vdW-DF3-opt2 run on AuCd-type PtMo, shear strain of +1.2% between the [010] and [001] directions finished: density of states N(E) averaged over approximately EF ± 0.2 eV = 0.751 states/eV per atom, average band velocity magnitude at EF = 3.689 10⁵ m/s, strain energy = 0.912 meV per atom, shear stress component = 1.595 GPa
DFT (PBEsol) run on elemental antimony (I4/mmm, #139) finished: density of states N(E) averaged over approximately EF ± 0.2 eV = 0.670 states/eV per atom, average band velocity magnitude at EF = 14.04 10⁵ m/s
DFT (PBEsol) run on Ba4C3F (Pm-3m, #221) finished: density of states N(E) averaged over approximately EF ± 0.2 eV = 1.385 states/eV per atom
HSE06 hybrid DFT run on CdIrSr2 (Cm, #8) finished: density of states N(E) averaged over approximately EF ± 0.2 eV = 0.646 states/eV per atom, average band velocity magnitude at EF = 4.332 10⁵ m/s, polycrystalline shear modulus in the Voigt-Reuss-Hill approximation = 7.19 GPa, E_VRH = 19.54 GPa, VRH Poisson's ratio = 0.359, speed of sound (longitudinal, polycrystalline) = 2.424 km s⁻¹
OFR2 run on Al4YSr (F-43m, #216), -0.5% equibiaxial strain in (110) finished: density of states N(E) averaged over approximately EF ± 0.2 eV = 0.568 states/eV per atom, strain energy = 0.624 meV per atom, average in-plane stress (σxx + σyy)/2 (tensile > 0) = -0.761 GPa
DFT (PBEsol) run on Y3RuNi2 (P4/mmm) finished: density of states N(E) averaged over approximately EF ± 0.2 eV = 0.535 states/eV per atom, polycrystalline shear modulus in the Voigt-Reuss-Hill approximation = 43.17 GPa, E_VRH = 113.5 GPa, C11 = 182.5 GPa, C12 = 56.41 GPa, C13 = 69.75 GPa
DFT-LDA run on ZnPd5Se (P4/mmm, #123) finished: density of states N(E) averaged over approximately EF ± 0.2 eV = 0.275 states/eV per atom
HSE06 hybrid DFT run on NiRhMo6 (Pm-3, #200) finished: density of states N(E) averaged over approximately EF ± 0.2 eV = 1.012 states/eV per atom
HISS run on LaAl (Pm-3m, #221), using the MgLa cell parameters finished: density of states N(E) averaged over approximately EF ± 0.2 eV = 0.334 states/eV per atom, average band velocity magnitude at EF = 5.897 10⁵ m/s
r2SCAN+rVV10 run on MoSTe (C2/m, #12) finished: density of states N(E) averaged over approximately EF ± 0.2 eV = 0.331 states/eV per atom
DFT (PBEsol) run on In2GaZnAu4Ca2 (C222, #21) finished: density of states N(E) averaged over approximately EF ± 0.2 eV = 0.461 states/eV per atom
AM05 run on CrB-type ScSi (Cmcm), -2% uniaxial strain along [010] finished: density of states N(E) averaged over approximately EF ± 0.2 eV = 0.526 states/eV per atom, average band velocity magnitude at EF = 4.276 10⁵ m/s